First-principles data

wurtzite GaN [P63mc], Li on Ga's site next to Sc on Ga's site, charge -1, spin 1/2, about C1 symmetry, nucleus: Li with 4 N at 1.95 to 2.36 Å, part of the defect, 2.36 Å from the atom with the most spin
functional: DD-PBE0 on HSE06 geometries
⁷Li isotropic hyperfine coupling constant: -6.50 MHz
⁷Li dipolar hyperfine coupling T (A∥ = a<sub>iso</sub> + 2T): 2.68 MHz
⁷Li quadrupole coupling constant (QCC): -0.36 MHz
Voronoi spin population of the atom: 0.021 electrons

rock-salt MgO, Ti<sub>Mg</sub>-Li<sub>Mg</sub> pair, charge 0, spin 1/2, about Cs symmetry, nucleus: Li with 6 O at 2.08 to 2.24 Å, part of the defect, 3.0 Å from the atom with the most spin
functional: DD-PBE0 on HSE06 geometries
⁷Li isotropic hyperfine coupling constant: -0.08 MHz
⁷Li dipolar hyperfine coupling T (A∥ = a<sub>iso</sub> + 2T): 1.08 MHz
⁷Li quadrupole coupling constant (QCC): -0.02 MHz
Voronoi spin population of the atom: 0.000 electrons